Computed values

hexagonal 4H polymorph of KNbO<sub>3</sub>, under stress-free conditions / PBEsol (remark: not checked against measurements; the 4H hexagonal cell's phonons weren't tested) / energy above the perovskite phase: 425.3 meV per formula unit
substrate-free TiO<sub>2</sub> film (tetragonal rutile, P42/mnm) with (110) orientation and 4 layers of cations, 2×1 in-plane cell, uptake of 2 HCl per face per 38 Å² / LDA on r²SCAN+rVV10 geometries (remark: not checked against measurements) / γ<sub>surf</sub> (mean of both faces, relative to the crystal and free HCl at 0 K): -0.31 J m⁻² / [E(slab + n HCl) − E(bare slab) − n E(HCl)]/n: -1.288 eV
amorphous InGaZnO4 of low density (5.24 g/cm³), Zn atom (bonded to 4 O at 1.86 to 2.05 Å), defect-free, quenched sample 4 / r²SCAN (remark: such values missed their lab check; a learned potential made the glass) / nuclear quadrupole coupling constant C_Q of ⁶⁷Zn: -25.5 MHz / EFG tensor asymmetry: 0.04
gas-phase reaction SiH3(iBu) → SiH4 + Me2C=CH2 / CCSD(T)//PBE0-D3(BJ) (remark: not checked against measurements) / reaction enthalpy at 298 K: 99.1 kJ mol⁻¹
OH/NH-covered β-Si<sub>3</sub>N<sub>4</sub>(0001), with 6.0 OH nm⁻² and 6.0 NH nm⁻², reaction Ru(tmm)(CO)3 → Ru(tmm)(CO)2* + CO (Ru(tmm)(CO)3 = tricarbonyl(trimethylenemethane)ruthenium) at a full inhibitor layer of (dimethylamino)trimethylsilane (bound by SiMe3(NMe2) + H* → SiC3H9* + C2H7N; 2.0 per nm²), cell footprint 1.50 nm² / optB88-vdW//r²SCAN+rVV10 (remark: not checked against measurements; the slab has a lower form) / ΔE<sub>rxn</sub> (separated reactants → adsorbed products): 2.00 eV / ΔE, separated reactants → separated products: 2.01 eV
Ge-substituted GaAs (F-43m, Ga-site dopant fraction 6.25%, dopant concentration 1.4×10²¹ cm⁻³), without spin-orbit coupling, periodic arrangement of neutral dopant atoms, undoped bulk r2SCAN cell dimensions / HSE06 on r²SCAN geometries (remark: this method missed its lab check) / computed Δ(E<sub>C</sub> − E<sub>V</sub>) of the pristine host with the same density n of jellium-compensated electrons: -0.014 eV
2H-phase MoS<sub>2</sub> (P63/mmc) with 12.5% substitution of Ta for Mo (dopant density 2.3×10²¹ cm⁻³), bulk layered material, ordered neutral dopants, lattice constants fixed at pristine r2SCAN+rVV10 values, SOC neglected / LAK on r²SCAN+rVV10 geometries (remark: the same calculation in HSE06 missed its lab check) / computed shift in band-gap energy when the undoped host is given as many holes, balanced by a uniform negative background charge: 0.011 eV / m*<sub>h</sub>,opt of the undoped host at matched carrier density with jellium compensation: 0.978 m_e / unscreened intraband plasma energy ħω_p of the undoped host cell charged with an equal number of holes in jellium: 1.80 eV
silicon, Sb-Si pair (Sb<sub>Si</sub>–Si<sub>i</sub>), charge 0, spin 1/2, about Cs symmetry, nucleus: Si with 4 Si at 2.30 to 2.36 Å, 3.69 Å from the atom with the most spin, mean of 2 alike / HSE06 / Voronoi spin population of the atom: 0.020 electrons / spin-up minus spin-down s occupation in the atom's PAW sphere: 0.004 electrons / integrated p spin density inside the atomic PAW sphere: 0.006 electrons / atomic d spin population ρ<sub>d</sub> (PAW sphere): 0.001 electrons
monoclinic HfO<sub>2</sub>, space group P21/c, doped with magnesium (3.12% of cation sites) and containing 1.56% compensating oxygen vacancies, +3% biaxial strain relative to the polar phase's (111) plane, lowest-energy orientation for this phase, one Hf<sub>31</sub>MgO<sub>63</sub> SQS cell / PBEsol (remark: not checked against measurements) / shortest pseudocubic lattice parameter: 4.959 Å / intermediate-length cell edge in the pseudocubic setting: 5.121 Å / length of the longest pseudocubic cell edge: 5.319 Å
monoclinic Hf<sub>0.5</sub>Zr<sub>0.5</sub>O<sub>2</sub>, space group P21/c, doped with calcium (3.12% of cation sites) and containing 1.56% compensating oxygen vacancies, unstressed, disorder represented by a single Zr<sub>16</sub>Hf<sub>15</sub>CaO<sub>63</sub> quasirandom cell / r²SCAN / mean static relative permittivity at constant strain: 18.7 / smallest eigenvalue of the static ε<sub>r</sub> tensor at zero strain change: 15.6 / intermediate principal static dielectric constant at constant strain: 19.6 / greatest principal value of the static relative permittivity tensor at zero strain change: 20.9
aqueous cleavage of the Si-O bond of SiF3-OAs(OH)2 (a cluster model of arsenic-doped oxide) by F⁻, 1 M etchant, 3 more waters treated explicitly, associative channel / LC-ωPBE-D3(BJ)/SMD//B3LYP-D4 (remark: this method missed its lab check; the change with temperature is unreliable) / per-bond log10 TST rate (rate in s⁻¹) for 1 M etchant at T = 80 °C: 7.1
wurtzite GaN with Sr on 12.5% of the cation sites and Sn on 12.5% of the cation sites, stress-free, one quasi-random Ga36Sr6Sn6N48 cell, single domain / r²SCAN+rVV10 (remark: not checked against measurements; the gap is narrow, which makes responses unsure) / stiffness coefficient C11: 261 GPa / stiffness coefficient C12: 118 GPa / stiffness coefficient C13: 96 GPa / stiffness coefficient C33: 278 GPa / stiffness coefficient C44: 68 GPa